DFT results

| compound | symmetry | system | method | result |
|---|---|---|---|---|
| Bi<sub>2</sub>P<sub>2</sub>Te<sub>4</sub>IBr<sub>3</sub> | Cm, monoclinic | - | r²SCAN+D3(BJ) | density 5.749 g/cm³; mean distance to the nearest neighbour 2.740 Å; lattice constant a 13.34 Å; lattice constant b 8.094 Å; lattice constant c 9.669 Å; β of the conventional cell 131.3 ° |
| In<sub>5</sub>AsSb<sub>4</sub> | Imm2, orthorhombic | - | r2SCAN | density 5.581 g/cm³; mean distance to the nearest neighbour 2.764 Å; lattice constant a 4.578 Å; lattice constant b 22.88 Å; lattice constant c 6.455 Å; mean distance from the In site to its 4 nearest neighbours 2.802 Å |
| HfAuAl | F-43m, cubic | -0.5% biaxial strain parallel to (001) | r2SCAN | density 11.07 g/cm³; mean distance to the nearest neighbour 2.696 Å; shortest distance from Al to its first shell of neighbours 2.696 Å; longest distance from Al to its first shell of neighbours 2.696 Å; strain normal to the (001) plane 0.498 % |
| MgZn<sub>5</sub>Se<sub>6</sub> | Cm, monoclinic | - | r2SCAN | density 4.895 g/cm³; mean distance to the nearest neighbour 2.459 Å; lattice constant a 19.97 Å; lattice constant b 4.034 Å; lattice constant c 6.995 Å; β of the conventional cell 96.72 ° |
| Sn<sub>2</sub>GeSi<sub>2</sub>C | Cm, monoclinic | - | r2SCAN | density 4.970 g/cm³; mean distance to the nearest neighbour 2.166 Å; mean distance from Ge to its 2 nearest neighbours 2.224 Å; mean distance from Sn to its 2 nearest neighbours 2.569 Å |
| VMoN | Imma, orthorhombic | - | r2SCAN | density 7.974 g/cm³; mean distance to the nearest neighbour 2.024 Å; lattice constant a 4.074 Å; lattice constant b 4.210 Å; lattice constant c 7.814 Å; mean distance from the V site to its 3 nearest neighbours 2.021 Å |
| IrAgCuGa | F-43m, cubic | - | r2SCAN | density 12.76 g/cm³; mean distance to the nearest neighbour 2.636 Å; lattice constant a 6.087 Å; mean distance from the Ag site to its 8 nearest neighbours 2.636 Å |
| CsKLi2ZrTe4 | P2 | - | r2SCAN | density 3.896 g/cm³; mean distance to the nearest neighbour 3.010 Å; lattice constant a 6.728 Å; lattice constant b 6.704 Å; lattice constant c 8.035 Å; β of the conventional cell 112.2 ° |